Calculated properties

NiCuAl2 (space group P4/mmm), (110)-oriented surface, film 4.1 angstroms in thickness; HSE06 hybrid DFT; calculated band gap Eg: 0.0 eV
YGeS (space group I4/mmm), (100)-oriented surface, film 3.7 angstroms in thickness; HSE06 hybrid DFT; calculated band gap Eg: 0.0 eV
MgGe2O5 (space group Pbam); r2SCAN+rVV10; calculated band gap Eg: 3.6 eV
LaZnAl (space group Imm2); HSEsol+SOC; calculated band gap Eg: 0.0 eV
BaO (space group P63/mmc); rVV10; calculated band gap Eg: 1.8 eV; vs observed: BaO (NaCl structure, Fm-3m): band gap = 3.98 eV (2 K, direct, at X)
AsSBr (space group P21/m); HSE06+D3; calculated band gap Eg: 1.9 eV; vs observed: AsSBr (phase not stated): optical gap = 2.67 eV (absorption edge)
La2InGa (space group P4/mmm); HISS+SOC; calculated band gap Eg: 0.0 eV
barium orthosilicate (space group P21/m); r2SCAN meta-GGA; calculated band gap Eg: 5.2 eV